Calculated properties

When LiCoAs (P4/nmm) is calculated with r2SCAN, the CIE 1976 lightness is 72, the colour parameter a* is 0.00, the colour coordinate b* is 5 and the metric chroma C*_ab is 5. When La4YBi5 (I4/m) is calculated with r2SCAN+rVV10, the bulk modulus K is 54 GPa. We ran r2SCAN on Rh5Pt4 (I4/mmm) and found that its ħω_p is 7.43 eV, its Fermi velocity v_F (rms) is 4.28 ×10⁵ m/s, its figure of merit ρ_0λ is 4.10 ×10⁻¹⁶ Ω m², its minimum plasma frequency is 7.40 eV, its largest principal plasma frequency is 7.47 eV and its resistivity scaling figure of merit ρλ for the best axis is 3.96 ×10⁻¹⁶ Ω m². When LaY3Co8 (R3m) is calculated with r2SCAN, the Co 3d orbital occupancy per atom is 7.8 and the band center ε_3d − E_F of occupied Co states is -2.17 eV. We ran r2SCAN on γ2-Mn5Al8 (R3m) and found that its Mn 3d orbital occupancy per atom is 5.8, its band center ε_3d − E_F of occupied Mn states is -2.56 eV, its Al 3p orbital occupancy per atom is 2.3 and its band center ε_3p − E_F of occupied Al states is -4.09 eV. When Hf4CoGe (I422) is calculated with r2SCAN, the average Bader volume of Hf is 18.0 Å3, the average Bader volume of Co is 18.5 Å3 and the average Bader volume of Ge is 21.4 Å3. We ran r2SCAN on Y2NiCu4Ga3 (P-4m2) and found that its Y 4d orbital occupancy per atom is 2.1, its band center ε_4d − E_F of occupied Y states is -2.41 eV, its Ni 3d orbital occupancy per atom is 8.9, its band center ε_3d − E_F of occupied Ni states is -1.46 eV, its Cu 3d orbital occupancy per atom is 9.7 and its band center ε_3d − E_F of occupied Cu states is -3.40 eV. We ran r2SCAN+rVV10 on RaHAt (P4/nmm) and found that its Bader partial charge averaged over Ra sites is 1.48 e, its Bader partial charge averaged over H sites is -0.73 e and its Bader partial charge averaged over At sites is -0.74 e. When DySCl (P21/c) is calculated with r2SCAN, the Bader partial charge averaged over Dy sites is 2.03 e, the Bader partial charge averaged over S sites is -1.27 e and the Bader partial charge averaged over Cl sites is -0.76 e. When La2CoRhN (P4/mmm) is calculated with r2SCAN, the minimum Co–N interatomic distance is 1.83 Å, the minimum La–N interatomic distance is 2.58 Å and the minimum La–Rh interatomic distance is 3.16 Å. We ran r2SCAN on Na2PaTi2S6 (C2/m) and found that its average Bader volume of Na is 9.3 Å3, its average Bader volume of Pa is 18.6 Å3, its average Bader volume of Ti is 10.2 Å3 and its average Bader volume of S is 29.9 Å3. When Sc3CoRu2 (Cmmm) is calculated with r2SCAN, the modulus of rigidity is 60.4 GPa, the Young's modulus E is 157 GPa, the Poisson's ratio ν is 0.30, the ρ is 6.81 g/cm^3, the bulk modulus B is 130 GPa and the elastic anisotropy index Aᵁ is 0.35. When K3SrPu2O9 (Cm) is calculated with r2SCAN, the net spin magnetic moment including spin–orbit interaction is 0.90 μB per formula unit. We ran r2SCAN on Y3Pd2Zn (P4/mmm) and found that its Y 4d orbital occupancy per atom is 2.2, its band center ε_4d − E_F of occupied Y states is -2.16 eV, its Pd 4d orbital occupancy per atom is 9.3, its band center ε_4d − E_F of occupied Pd states is -3.40 eV, its Zn 3d orbital occupancy per atom is 9.9 and its band center ε_3d − E_F of occupied Zn states is -7.32 eV. We ran r2SCAN on tetragonal BaNi2P4 and found that its Bader partial charge averaged over Ba sites is 1.37 e, its Bader partial charge averaged over Ni sites is 0.04 e and its Bader partial charge averaged over P sites is -0.37 e. When In8GaBi2 (Immm) is calculated with r2SCAN, the reflectance at a wavelength of 450 nm is 81 %, the reflectance at a wavelength of 550 nm is 82 %, the reflectance at a wavelength of 633 nm is 84 % and the reflectance at a wavelength of 650 nm is 84 %. We ran r2SCAN on recoil-free γ-ray resonance absorption by antimony-121 in Ti4InSb (C2/m) and found that its Sb IS vs. InSb is 1.98 mm/s, its Sb quadrupole coupling constant is 3.15 mm/s, its electric field gradient (EFG) V_zz at antimony nuclei is 7.18 ×10²¹ V/m² and its antimony electric field gradient (EFG) asymmetry parameter is 0.98. When ytterbium(II) chloride (Pbca) is calculated with r2SCAN shifted to the HSE06 gap with spin–orbit coupling, the energy at which direct absorption first reaches 1 per micrometre is 3.22 eV, the calculated absorption onset relative to the band gap is 0.22 eV, the energy at which direct absorption first reaches 10 per micrometre is 3.42 eV, the direct optical absorption coefficient α at λ = 589 nm is 0.00 per μm and the ideal solar cell efficiency for a 0.5 μm thick absorber with direct absorption only is 2.8 %. When Rh7Sn (Fm-3m) is calculated with r2SCAN, the reflectance at a wavelength of 450 nm is 67 %, the reflectance at a wavelength of 550 nm is 76 %, the reflectance at a wavelength of 633 nm is 79 % and the reflectance at a wavelength of 650 nm is 79 %. We ran r2SCAN shifted to the HSE06 gap on Rb2ScPu3O12 (C2) and found that its refractive index in the long-wavelength limit is 2.15, its electronic part of the relative permittivity (ε_el) is 4.62, its n at 589 nm is 2.39, its birefringence in the long-wavelength limit is 0.185, its birefringence Δn at 589 nm is 0.482 and its energy at which direct absorption first reaches 1 per micrometre is 2.38 eV. When Ni2RhCu (P4/mmm) is calculated with r2SCAN, the formation energy per atom is 0.04 eV per atom. We ran r2SCAN+U on Cs5LiFe2F12 (R-3m) and found that its Bader partial charge averaged over Cs sites is 0.93 e, its Bader partial charge averaged over Li sites is 0.91 e, its Bader partial charge averaged over Fe sites is 2.11 e and its Bader partial charge averaged over F sites is -0.81 e. When CeLuO3 (Pnma) is calculated with r2SCAN+U, the E_hull is 11 meV per atom and the ρ is 8.35 g/cm^3. When TlReBr6 (C2/c) is calculated with r2SCAN, the magnetic ordering (Curie) temperature is 210 K, the T_MFA is 270 K, the Curie-Weiss temperature θ_CW is 270 K and the magnon bandwidth W is 113 meV. We ran r2SCAN on Zr5AgSn3 (P63/mcm) and found that its ħω_p is 2.53 eV, its Fermi velocity v_F (rms) is 2.75 ×10⁵ m/s, its figure of merit ρ_0λ is 23.5 ×10⁻¹⁶ Ω m², its minimum plasma frequency is 1.52 eV, its largest principal plasma frequency is 3.82 eV and its resistivity scaling figure of merit ρλ for the best axis is 11.2 ×10⁻¹⁶ Ω m². When B2 ZrZn is calculated with r2SCAN, the ħω_p is 1.90 eV, the Fermi velocity v_F (rms) is 4.12 ×10⁵ m/s and the figure of merit ρ_0λ is 57.7 ×10⁻¹⁶ Ω m². When CuMo6Se6 (C2/m) is calculated with r2SCAN+rVV10, the interband contribution to ε_2 at 3 eV is 16 and the interband contribution to ε_2 at 5 eV is 12. We ran r2SCAN+U on Sr2Mn3(HPO4)2(PO4)2 (P21/c) and found that its formation energy per atom is -2.57 eV per atom. We ran r2SCAN on Pd2IrO6 (Pnnm) and found that its formation energy per atom is -0.63 eV per atom. When Y3Rh2Ge4 (C2/m) is calculated with r2SCAN, the formation energy per atom is -0.96 eV per atom. When MnCoPt2 (P4/mmm) is calculated with r2SCAN, the Bader partial charge averaged over Mn sites is 1.01 e, the Bader partial charge averaged over Co sites is 0.53 e and the Bader partial charge averaged over Pt sites is -0.77 e. When RbCuAl(PO4)2 (P21/c) is calculated with r2SCAN+U, the E_hull is 0.0 meV per atom and the ρ is 3.69 g/cm^3.